Calculations on trigonal CrLiSe2 in P-3m1, trigonal with DFT (r2SCAN) yield an electron effective mass m* of 0.75 mₑ. With DFT (r2SCAN), we obtain for Zn2P2Se6 in P-1 an electron effective mass m* of 0.40 mₑ.